## NiAuBi2(10-10) surface [P-3m1, trigonal]
r²SCAN results
H2O adsorption energy (r2SCAN): -0.22 eV
NH3 adsorption energy (r2SCAN): -0.23 eV
adsorption energy of H2O relative to that of NH3 at the r²SCAN level: 0.011 eV

## CaZr2Rh3 [P4/mmm], (110) surface, slab: large
r²SCAN results
H2O adsorption energy (r2SCAN): -0.94 eV
NH3 adsorption energy (r2SCAN): -1.11 eV
adsorption energy of H2O relative to that of NH3 at the r²SCAN level: 0.169 eV

## 3R-AgNiO2(01-12) surface
r²SCAN results
H2O adsorption energy (r2SCAN): -0.59 eV
NH3 adsorption energy (r2SCAN): -0.71 eV
adsorption energy of H2O relative to that of NH3 at the r²SCAN level: 0.115 eV

## FeCo5 [Cmmm], (131) surface
r²SCAN results
H2O adsorption energy (r2SCAN): -0.52 eV